crystal & space group & theory & result \\
\hline
monoclinic ZnInF5 & #15 & HSE06 & calculated least direct gap 5.65 eV; calculated band gap with spin-orbit coupling 5.65 eV \\
rhombohedral PbHg2UO6 & #148 & HSE06 & calculated least direct gap 2.89 eV; calculated band gap with spin-orbit coupling 2.53 eV; calculated least direct gap with spin-orbit coupling 2.73 eV \\
orthorhombic Cs2PdPo2 & #71 & HSE06 & calculated least direct gap 1.69 eV; calculated band gap with spin-orbit coupling 0.26 eV; calculated least direct gap with spin-orbit coupling 1.32 eV \\
Rb2Li2HfTe4 & C222 & r2SCAN+rVV10 & calculated least direct gap 2.09 eV; calculated band gap with spin-orbit coupling 2.02 eV \\